Calculated properties

ordered Ba$_{0.75}$Sr$_{0.25}$MoO$_4$ [P1, no. 1], +1.5% biaxial strain in the (010) plane, other dimensions held by DFT-PBEsol → E(ε) − E(0) 3.255 meV/atom, average of the two in-plane principal stresses (tension taken as positive) 2.105 GPa